Computed values

Zr on La's site next to a vacancy of O in hexagonal La2O3 (P-3m1) (charge +2, spin 1/2, on the O site with 4 La at a mean 2.39 Å, about C3v symmetry, nucleus: La with 7 O at 2.35 to 2.79 Å, 3.72 Å from the atom with the most spin) was studied in DFT-HSE06 (remark: hardly checked against measurements for such a metal; the orbital term is left out, and may be large; the isotropic part lacks core polarization), where its principal ¹³⁹La hyperfine coupling of smallest magnitude equals 33.5 MHz, its intermediate-magnitude principal value of the HFC tensor A(¹³⁹La) equals 33.5 MHz and its largest-magnitude principal value of the ¹³⁹La hyperfine tensor equals 43.8 MHz.
Cu_Y in Y3Al5O12 garnet was studied in DD-RSH-CAM (remark: this method missed its lab check on levels), where its photoluminescence linewidth at 300 K for recombination of a conduction-band electron with the defect in charge state 0 equals 0.83 eV.
the gas-phase protolysis NbF5 + PH3 → Nb(PH2)F4 + HF was studied in ωB97X-D3(BJ), where its ΔS of reaction at 1 bar and 298 K equals 6.0 J/(mol K) and its zero-point energy correction to the reaction enthalpy equals 1.7 kJ mol⁻¹.
Within DFT-r2SCAN, the C_O-Mo_In associate in bixbyite indium(III) oxide (Ia-3) (charge +3, on the In site with 6 O at 2.18 Å) (remark: such values missed their lab check) is found to have an initial-state chemical shift of the oxygen 1s binding energy, referenced to the perfect lattice, for the atom with the higher value of 2 distinct kinds lying 3.3 Å from the centre of the defect of 1.28 eV, an initial-state ΔEB(O 1s), defective minus perfect crystal, for a single atom 3.4 Å from the defect centre (lower signed value of 2 site types there) of 0.89 eV, an initial-state chemical shift of the oxygen 1s binding energy, referenced to the perfect lattice, for the atom with the higher value of 2 distinct kinds lying 3.4 Å from the centre of the defect of 1.06 eV, an initial-state O 1s core-level binding energy shift relative to the pristine crystal for an atom 3.5 Å from the defect center of 1.43 eV and an initial-state O 1s core-level binding energy shift relative to the pristine crystal for an atom 4.6 Å from the defect center of 1.32 eV.
the gas-phase dissociative ionization e⁻ + ZrCl2(NEtMe) → ZrCl2 + NEtMe⁺ (rearranged) + 2 e⁻ was studied in CCSD(T)//ωB97X-D3(BJ) (remark: not checked against measurements), where its thermodynamic threshold energy at 0 K equals 9.48 eV.
Within HSE06 on r2SCAN geometries, a Ga atom (bonded to 5 O; 3.59 Å from the defect) at an O vacancy (charge 0; the missing O was bonded to 2 In and 2 Ga; nearest metals Ga at 1.3 Å, In at 1.9 Å, In at 2.2 Å, Ga at 2.6 Å and Ga at 3.6 Å) in a-InGaO (In:Ga = 1:1) (remark: such values missed their lab check; a learned potential made the glass) is found to have a ⁷¹Ga quadrupole coupling C_Q (eQV_zz/h) of -21.1 MHz.
Within DFT-PBEsol, the band of the symmetric N-H stretch of weakly hydrogen-bonded NH2 bonded to Si (7 modes per cell) at the reacting site before the step N-H* + HfI4 → N-HfI3* + HI on NH2/NH-terminated β-Si3N4(0001) (6.0 NH2 nm⁻², 6.0 NH nm⁻²) (1.5 nm² cell) (remark: not checked against measurements; rough, from few k-points) is found to have an IR intensity per cell summed over both in-plane directions of 1700 km/mol.
Within HSE06 on r2SCAN geometries, an O atom (bonded to 1 Ga and 2 Zn; 3.92 Å from the defect) at an O vacancy (charge +2; the missing O was bonded to 3 Ga; nearest metals Ga at 2.0 Å, Ga at 2.2 Å, Ga at 2.2 Å, Ga at 3.1 Å and Ga at 3.6 Å) in a-GaZnO (Ga:Zn = 5:1) (remark: such values missed their lab check; a learned potential made the glass) is found to have a ¹⁷O NMR quadrupolar coupling parameter C_Q of 5.42 MHz.
Ordered Mo-for-Ru substitution (1 per 16 Ru sites) in ruthenium metal (P63/mmc) (neutral Ru15Mo cell of symmetry P-6m2, in tension along [0001], other stresses relaxed) was studied in RPBE, where its σ_true (tension, ε = 1%) equals 5.11 GPa, its σ_true (tension, ε = 2.5%) equals 12.3 GPa, its σ_true (tension, ε = 5%) equals 22.8 GPa, its σ_true (tension, ε = 7.5%) equals 31.5 GPa, its σ_true (tension, ε = 10%) equals 38.3 GPa and its σ_true (tension, ε = 10.6%) equals 39.2 GPa.
Within DFT-r2SCAN, interstitially incorporated Zr in amorphous W39Si23N38 (relaxed from the largest voids, mean over sites) (remark: not checked against measurements; a learned potential made the glass; the glass settled further at some sites) is found to have a solution energy referenced to bulk Zr of -2.04 eV.
Pt on Zr's site in monoclinic ZrO2 (P21/c) (net spin 1 μB at charge -3 and 0 μB at charge -4, in a metastable form at charge -4) was studied in DD-r2SCAN (remark: one charge is never the lowest (negative U); it has rearranged away from the named sites), where its offset ΔQ of the potential energy curve minima for charge states -3 and -4 equals 5.68 amu^½ Å and its ΔR_max between charge states -3 and -4 equals 0.35 Å.
Within DFT-HSE06, the W_Hf-O_i associate in HZO (Pc) (polar orthorhombic phase, Hf and Zr in alternate (001) planes, charge -1, spin 1/2, about C1 symmetry, nucleus: W with 7 O at 1.85 to 2.24 Å, part of the defect and with the most spin) (remark: transition-metal guests' couplings missed their lab check; much of the isotropic part may be the PAW potential's error; the PAW potential made test molecules' isotropic parts too large; the orbital term is left out, and may be large; the isotropic part lacks core polarization; in a test radical the isotropic part was over 25% off the all-electron value) is found to have a ¹⁸³W isotropic hyperfine coupling constant of -169 MHz.
Within ωB97M-V//r2SCAN+rVV10, acetylacetone (enol) adsorbed on hydroxylated tetragonal SrTiO3(001), SrO-ended, with 3.3 OH that bridge two Sr and 3.3 lattice OH per nm² (coverage 0.83 per nm², reacted: split into C5H7O2 (on Sr) and H (on O), 1 O-H bond opened) (remark: not checked against measurements; the real surface's reconstruction is left out; the surface is metastable, as it has a lower form; other products may be lower) is found to have a ΔE_ads, reactive, from the gas phase (exothermic < 0) of -1.98 eV.
Within transition-state theory on HSE06//r2SCAN+rVV10 with r2SCAN+rVV10's prefactor, a single Au adatom on monolayer MoSe2 (remark: the same calculation in r2SCAN+rVV10 missed its lab check on barriers; only a scale, as the barrier is under 3 kT) is found to have an adatom hop rate per path along the easy diffusion direction at 25 °C of 1.2e+11 s⁻¹, an adatom hop rate per path along the easy diffusion direction at 100 °C of 1.4e+11 s⁻¹, an adatom hop rate per path along the easy diffusion direction at 250 °C of 1.6e+11 s⁻¹ and an adatom hop rate per path along the easy diffusion direction at 400 °C of 1.7e+11 s⁻¹.
Within DD-PBE0 on HSE06 geometries, the Y_Hf-Cu_i associate in baddeleyite-type hafnia (charge -1, spin 1/2, about C1 symmetry, nucleus: Cu with 3 O at 1.94 to 2.19 Å and 4 Hf at 2.57 to 2.75 Å, part of the defect and with the most spin) (remark: not checked against measurements; this charge is never the stable one) is found to have an e²Qq/h for ⁶³Cu of -46.4 MHz.
F_i in cubic scandia was studied in DFT-HSE06 (remark: a lower state may be missing; the guest may have taken a host atom's site; a further charge may be stable; this method missed its lab check), where its highest stable charge state equals 2 e.
The As_Si-P_Si associate in 4H-silicon carbide (in its lowest form at each charge) was studied in DFT-HSE06 (remark: not checked against measurements), where its V_rel (q = 0) equals 5.4 Å3, its slope of the defect formation energy versus biaxial strain in the (001) plane (tensile positive) for charge state 0 equals -154 meV/%, its strain derivative of the defect formation energy for uniaxial stress along [100] (tensile strain positive), charge state 0, minimum over defect orientations equals -94 meV/% and its dE_f/dε for uniaxial stress ∥ [100] (ε > 0 in tension, q = 0, max. over orientations) equals 5 meV/%.
the reaction Rh(CH2CHCHCH2)(Cp)* → Rh(CH2CHCHCH2)* + (Cp)* on Rh(111) precovered with 1.9 (Cp) per nm² (1.57 nm² cell) was studied in harmonic transition-state theory on r2SCAN+rVV10//rev-vdW-DF2 (remark: the same calculation in rev-vdW-DF2 missed its lab check on clean surfaces' barriers; no saddle, as the path falls straight to the products; the slab's lower magnetic state isn't used; may be too fast, as any rise to the separated fragments isn't counted), where its log10(reaction probability per collision from the gas) at 300 °C, site blocking by the layer ignored equals 0.0.
2H-MoTe2 (P63/mmc) with I on 1% of the Te sites (2.6×10²⁰ cm⁻³) (bulk layered crystal, periodic array of neutral dopants, at the undoped r2SCAN+rVV10 lattice, no spin-orbit coupling) was studied in LAK on r2SCAN+rVV10 geometries (remark: not checked against measurements), where its electron–dopant scattering potential (rms matrix element × cell volume) for states 0.71 Å⁻¹ apart and 0.00 eV from the band edge equals 28 eV Å³.
The C_Al-Zn_Al associate in alpha-aluminum oxide (charge +1, spin 1/2, about C1 symmetry, nucleus: Zn with 5 O at 1.93 to 2.14 Å, part of the defect, 1.94 Å from the atom with the most spin) was studied in DFT-HSE06, where its ⁶⁷Zn quadrupolar coupling constant CQ equals 18.8 MHz, its asymmetry parameter η equals 0.85, its Voronoi atomic spin population ρ equals 0.017 electrons, its s contribution to the site's PAW-sphere spin magnetisation equals -0.004 electrons, its p-projected spin magnetization within the atom's PAW sphere equals -0.004 electrons and its d-projected spin magnetization within the atom's PAW sphere equals 0.024 electrons.
Within ωB97M-V/SMD//B3LYP-D4 with no outer waters, CeF2(H2O)6+ + F- = CeF3(H2O)4 + 2 H2O (aqueous) (remark: this method missed its lab check; the method's mean absolute error on like measurements is 9.3 log units) is found to have a log K for binding at 25 °C of 12.6 and a ΔrG° at 25 °C of -72.0 kJ mol⁻¹.
Within RPBE on rescaled r2SCAN geometries, Cl at a vacancy trap on the Al sublattice of titanium aluminide (P4/mmm) (Cl next to 4 Ti and 4 Al, including the vacancy's formation, Cl taken from HCl with release of H2, removed Al referred to the pure element) (remark: not checked against measurements; run without spin, though r2SCAN would give the crystal moments) is found to have a solution energy E_sol excluding zero-point energy of 2.69 eV and a solution energy including r2SCAN zero-point energy of 2.69 eV.
interstitial B inside the layer in free-standing monolayer 1T-SnS2 was studied in DFT-HSE06 (remark: such sites, shapes and spins missed their lab check), where its total magnetic moment (spin only) in charge state 0 equals 1 μB, its B–S bond length to the nearest neighbor (q = 0) equals 1.92 Å, its atomic charge of B by Bader partitioning, total charge 0 equals 1.04 e, its total magnetic moment (spin only) in charge state -1 equals 0.0 μB, its B–S bond length to the nearest neighbor (q = -1) equals 1.89 Å and its atomic charge of B by Bader partitioning, total charge -1 equals 1.06 e.
The etch step (*Si)2(*SiH)Si(NH2) + HCl(g) → (*Si)2SiCl(NH2) + *SiH2 (HCl breaking the Si-Si dimer bond) on Si(100)-(2×1) surface with one NH2 and one H per dimer (all NH2 on the same side of the dimer row) (1.18 nm² cell) was studied in HSE06-D3(BJ)//r2SCAN+rVV10 (remark: not checked against measurements), where its product energy minus the sum of the isolated reactant energies equals -1.08 eV.